Computed values

magnesium germanium nitride (MgGeN2) (Cm), germanium-on-magnesium antisite (GeMg), Wyckoff position 2a at (0, 0, 0), chemical potentials set by the host's decomposition phases / r2SCAN with HSE06 band edges (remark: further charges may be stable) / midgap formation energy: 1.03 eV
Cd5TeSe4 (P3m1), tellurium monovacancy (VTe), 1a site at (0, 0, 0.92) / r2SCAN+rVV10 with HSE06 band edges (remark: further charges may be stable) / (0/2+) level relative to the valence band maximum: 0.23 eV / (0/2+) level's depth below the conduction band minimum: 0.63 eV
potassium lanthanum sulfide (KLaS2) (R-3m), chlorine dopant on a sulfur site (ClS), under the most favorable growth conditions for the defect / r2SCAN+rVV10 with HSE06 band edges / midgap formation energy: -0.43 eV
CuCrHfS4(110) surface (Imma), terminated by a half layer of Cu, with S beneath, from the bulk band edges / HSE06 / electron affinity (EA): 4.78 eV